Formula; Space group; System; Method; Result
Mg4ZnS2Se3; Imm2; +1.5% biaxial strain in the (001) plane; r2SCAN; "a-axis length 4.146 angstrom; lattice parameter b 20.74 angstrom; c-axis length 5.650 angstrom; mass density 3.169 g/cm^3; mean nearest-neighbour distance 2.458 angstrom; shortest Se–X distance (X in the first shell) 2.488 angstrom"
Mo4TeSSe6; Cm; -; HSE06+D3(BJ); volume 19.0 Å³ per atom